First-principles data

Within r2SCAN+rVV10, La4S2Br3 (P-3m1) is found to have a small-sphere absorption in water over the 400–700 nm range of 42 μm²/μm³ and a small-sphere absorption in water over the 700–1350 nm range of 9.2 μm²/μm³.
Within DFT (r2SCAN), CuNiCoS4 (Imma) is found to have a spectral position of the reflectivity minimum of 690 nm and a reflectance at the dip of 43 %.
Within DFT (r2SCAN), Ti4AlSiN2 (P-6m2) is found to have a distance between the nearest titanium and nitrogen atoms of 2.07 Å, a distance between the nearest titanium and silicon atoms of 2.64 Å and a distance between the nearest titanium and aluminum atoms of 2.82 Å.
Within DFT (r2SCAN), Sc2RuZn3 (R-3m) is found to have a volume per atom of 16 Å³ per atom.
Within DFT (r2SCAN), VMo2S4 (C2/m) is found to have a B/G ratio of 1.40, a longitudinal sound velocity of 5.99 km s⁻¹, a transverse acoustic velocity of 3.63 km s⁻¹, a mean sound velocity v_m of 4.01 km s⁻¹, a characteristic Debye temperature Θ of 468 K and a minimum lattice thermal conductivity of 1.1 W m-1 K-1.
Within hybrid DFT (HSE06), K2GaSb2 (Pnma) is found to have a computed band-gap energy of 1.6 eV.
Within r2SCAN+rVV10 shifted to the HSE06 gap, Cs3KBr4 (Cmmm) is found to have a static index of refraction (electronic only) of 1.62, an electronic dielectric constant of 2.62, a real part of the complex refractive index at 589 nm of 1.64, a long-wavelength birefringence of 0.001, a refractive-index anisotropy at 589 nm of 0.002 and an Abbe value of 38.
Within DFT (r2SCAN), AgAl4 (I4/mmm) is found to have a spectral width of the indefinite-permittivity range of 0.00 eV and an interband ε_2 averaged over 800–2500 nm of 70.
Sc4Cu2AuAl (R-3m) was studied in DFT (r2SCAN), where its CIE L* equals 73, its CIELAB a* (+ red, − green) equals 1, its CIE 1976 b* coordinate equals 3 and its chroma C* equals 3.
ScMgZrAl (F-43m) was studied in DFT (r2SCAN), where its interband contribution to ε_2 at 0.5 eV equals 45, its interband contribution to ε_2 at 0.75 eV equals 35, its interband contribution to ε_2 at 1 eV equals 36, its interband contribution to ε_2 at 1.25 eV equals 30, its interband contribution to ε_2 at 1.5 eV equals 28 and its interband contribution to ε_2 at 2 eV equals 18.
RbKHF (R3m) was studied in hybrid DFT (HSE06), where its computed smallest valence-to-conduction band separation at the same k-point equals 5.29 eV and its computed band gap in the presence of spin-orbit coupling equals 4.51 eV.
La6MnBr10 (P-1) was studied in r2SCAN+rVV10, where its hole effective mass m_h* at 15° to the [110] axis equals 2.5 mₑ, its m_h at 14° to the (001) plane normal equals 3.0 mₑ and its hole effective mass m_h* at 15° to the [1−10] axis equals 3.1 mₑ.
Within DFT (r2SCAN), ScCd3 (P63/mmc) is found to have an interband contribution to ε_2 at 0.5 eV of 87, an interband contribution to ε_2 at 0.75 eV of 64, an interband contribution to ε_2 at 1 eV of 35, an interband contribution to ε_2 at 1.25 eV of 28, an interband contribution to ε_2 at 1.5 eV of 19 and an interband contribution to ε_2 at 2 eV of 14.
Pb2Cu10O4(SeO3)4Cl7 (Cm) was studied in r2SCAN+rVV10, where its magnetisation μ_0M equals 0.052 T.
Mg4Ag15Al (P4/mmm) was studied in DFT (r2SCAN), where its spectral width of the indefinite-permittivity range equals 0.00 eV and its interband ε_2 averaged over 800–2500 nm equals 9.5.
Within r2SCAN+U, CeAgP4O12 (P21/c) is found to have a VBM offset between the two spin channels of 1.72 eV and an energy of the other spin channel's band edge above the conduction band minimum of 0.60 eV.